Computed values

reaction Mo((CH3)3CN)2Cl2* + Al(CH3)3* → Mo((CH3)3CN)2Cl* + Al(CH3)3Cl* on Mo(110) / optB88-vdW//rev-vdW-DF2 (remark: the same calculation in rev-vdW-DF2 missed its lab check; only an estimate, as no saddle converged) / activation barrier from the separately adsorbed reactants: 0.97 eV
the reaction Ru(acac)3* + O* → Ru(acac)2* + CH3C(O)2CHC(CH3)O* on Ru(0001) precovered with 5.0 O per nm², 1.59 nm² cell, acac: acetylacetonate / RPBE//rev-vdW-DF2 (remark: the barrier may be far too high, as the path may not begin at the reactant's lowest pose; the barrier may be too low, as DFT didn't follow the whole path; DFT didn't follow the whole path) / activation barrier from the separately adsorbed reactants: 1.93 eV